Formula & Space group & Theory & Remark & Result \\
\hline
monoclinic MoW2Se3Te3 & Cm & r²SCAN+D3(BJ) & - & mean nearest-neighbour (NN) distance of molybdenum for a coordination number of 6 2.627 angstrom; mean nearest-neighbour (NN) distance of tungsten for a coordination number of 6 2.626 angstrom \\
monoclinic Mo2WS6 & Cm & PBE+D3(BJ) & - & mean nearest-neighbour (NN) distance of molybdenum for a coordination number of 6 2.402 angstrom; mean nearest-neighbour (NN) distance of tungsten for a coordination number of 6 2.401 angstrom \\
monoclinic Zr2MoW3N6 & Cm & r2SCAN & - & mean nearest-neighbour (NN) distance of molybdenum for a coordination number of 6 2.230 angstrom; mean nearest-neighbour (NN) distance of tungsten for a coordination number of 6 2.226 angstrom \\
monoclinic MoW2S6 & Cm & PBE+D3(BJ) & - & mean nearest-neighbour (NN) distance of molybdenum for a coordination number of 6 2.406 angstrom; mean nearest-neighbour (NN) distance of tungsten for a coordination number of 6 2.404 angstrom \\
orthorhombic MoW2VS8 & Pmm2 & r²SCAN+D3(BJ) & - & mean nearest-neighbour (NN) distance of molybdenum for a coordination number of 6 2.404 angstrom \\
orthorhombic Cr2MoWN4 & Fmm2 & PBE & doubtful & mean nearest-neighbour (NN) distance of molybdenum for a coordination number of 6 2.143 angstrom \\
Hf2MoWO10 & Cm & PBE & - & mean nearest-neighbour (NN) distance of molybdenum for a coordination number of 6 1.937 angstrom; mean nearest-neighbour (NN) distance of tungsten for a coordination number of 6 1.939 angstrom \\
orthorhombic Mo2WO9 & Cmmm & PBEsol & - & mean nearest-neighbour (NN) distance of molybdenum for a coordination number of 6 1.896 angstrom \\
monoclinic MoIrO4 & P21/c & PBEsol & - & mean nearest-neighbour (NN) distance of molybdenum for a coordination number of 6 1.975 angstrom \\
Ti2MoWS8 & Pm & r²SCAN+D3(BJ) & - & mean nearest-neighbour (NN) distance of molybdenum for a coordination number of 6 2.421 angstrom; mean nearest-neighbour (NN) distance of tungsten for a coordination number of 6 2.415 angstrom \\
monoclinic Zr2Mo3WN6 & Cm & r2SCAN & - & mean nearest-neighbour (NN) distance of molybdenum for a coordination number of 6 2.231 angstrom; mean nearest-neighbour (NN) distance of tungsten for a coordination number of 6 2.212 angstrom \\
monoclinic Li4Hf2MoWO12 & C2 & PBE & - & mean nearest-neighbour (NN) distance of molybdenum for a coordination number of 6 1.939 angstrom; mean nearest-neighbour (NN) distance of tungsten for a coordination number of 6 1.946 angstrom \\